First-principles data

Within HSE06, RbFeS2 [#15] is found to have an average S-site bond length (2 nearest neighbors) of 2.256 Å.